1. ZnO (zinc(II) oxide), copper-for-zinc substitution, charge +1, spin 1, about C1 symmetry, nucleus: O with 1 Cu at 1.88 Å and 3 Zn at 2.00 to 2.05 Å, 1.88 Å from the atom with the most spin: DD-PBE0 on HSE06 geometries ¹⁷O hyperfine coupling (A_xx + A_yy + A_zz)/3 -16.6 MHz, ¹⁷O axial hyperfine parameter b with A∥ = a + 2b -14.0 MHz, ¹⁷O quadrupole coupling constant -3.36 MHz, local spin population from Voronoi analysis 0.208 electrons
2. gaseous Ga(vinyl)3, name: trivinylgallium: binary-encounter-Bethe (BEB) theory on Hartree-Fock orbitals with an ωB97M-V threshold (remark: not checked against measurements) Maxwellian electron-impact ionization rate coefficient at T_e = 2 eV 5.5e-16 m³/s, Maxwellian electron-impact ionization rate coefficient at T_e = 3 eV 4.2e-15 m³/s, Maxwellian electron-impact ionization rate coefficient at T_e = 5 eV 2.6e-14 m³/s, Maxwellian electron-impact ionization rate coefficient at T_e = 10 eV 1.3e-13 m³/s
3. Pt(PF3)3* → Pt(PF3)2* + PF3* on Si-terminated PtSi(011) (b < a < c): harmonic transition-state theory on r2SCAN+rVV10//rev-vdW-DF2 (remark: the same calculation in rev-vdW-DF2 missed its lab check on barriers) base-10 logarithm of the forward reaction rate constant in s⁻¹ at 200 °C 8.4, base-10 logarithm of the forward reaction rate constant in s⁻¹ at 300 °C 9.3, base-10 logarithm of the forward reaction rate constant in s⁻¹ at 400 °C 9.9, common logarithm of the rate constant of the back reaction in s⁻¹ per site, at 300 °C and unit coverages 5.3
4. a-HfO2 (6.7 OH/nm²), reaction O-[C4H12NSi]* + HfCp2Me2 → O-Hf(C5H5)2Me* + [C4H12NSi]Me (HfCp2Me2 = bis(cyclopentadienyl)dimethylhafnium) at a full inhibitor layer of bis(dimethylamino)dimethylsilane (bound by SiMe2(NMe2)2 + H* → SiC4H12N* + C2H7N; 1.7 per nm²), less one molecule per cell,, at a gas pressure of 10 Pa, in a 1.19 nm² simulation cell: transition-state theory on ωB97M-V//r2SCAN+rVV10 (remark: not checked against measurements; an unconfirmed saddle; one patch of a glass that a learned potential made; other bonds change too; with estimated vibrations) common logarithm of the net per-site reaction rate in s⁻¹ at 150 °C, competition from other reactions ignored -22.3, common logarithm of the net per-site reaction rate in s⁻¹ at 250 °C, competition from other reactions ignored -18.1, common logarithm of the net per-site reaction rate in s⁻¹ at 350 °C, competition from other reactions ignored -15.7
5. peroxide defect formed by hole self-trapping (charge state +2) in amorphous In-Ga-Zn-O (In:Ga:Zn = 2:3:1), in a few-Å radius around a VBM O site, initial first shell: 3 Ga at 1.80, 1.90, 2.01 Å, ε_F at the CBM, w.r.t. the pristine host film: r²SCAN (remark: a learned potential made the glass; not checked against measurements, and a related check on crystals missed; one site in one model; the holes would rather be in the valence band) E_f (q = +2) 3.68 eV
6. 4H-silicon carbide, titanium-vacancy pair (Ti_Si–Vac_Si), 4H polytype, charge -2, spin 1, on the hexagonal site of Si and the quasi-cubic site of Si, about Cs symmetry, nucleus: Si with 4 C at 1.84 to 1.90 Å, 3.7 Å from the atom with the most spin, mean of 2 alike: HSE06 (remark: the isotropic part lacks core polarization) isotropic part of the ²⁹Si hyperfine tensor 11.7 MHz, axial spin-dipolar term b of the ²⁹Si A-tensor (A∥ = a_iso + 2b) -0.42 MHz
7. bare Ru(0001), reaction C6H6N* + H2 → aniline + H* at a full inhibitor layer of aniline (bound by aniline → C6H6N* + ½ H2; 1.9 per nm²), 1.57 nm² cell: r2SCAN+rVV10 Bader charge of the reacting N atom at the transition state -1.17 e
8. a-InGaZnO (In:Ga:Zn = 2:2:1), Zn atom (bonded to 6 O at 2.02 to 2.31 Å), defect-free quenched configuration #6: r2SCAN with semicore states (remark: such values missed their lab check; a learned potential made the glass; the sign means little, as η is near 1) ⁶⁷Zn quadrupole coupling constant (C_Q) 16.7 MHz